Computed values

Task: estimate the r2SCAN+rVV10 result for a surface Hf atom (bonded to 5 O and F, and to O of the adsorbate; 3.3 Å below the adsorbate-free surface's top heavy atom) beside intact adsorbed acetylacetone (enol) on amorphous HfO2 with 6.7 F per nm² (coverage 0.84 per nm²) (remark: one small patch, and a learned potential made the glass; the surface is metastable, as it has a lower form).
Answer: d_min(Hf–O) 1.99 Å, largest bonded Hf–O distance 2.57 Å, internuclear distance of the hafnium-fluorine bond 2.11 Å and length of the Hf-O bond to the adsorbed species 2.29 Å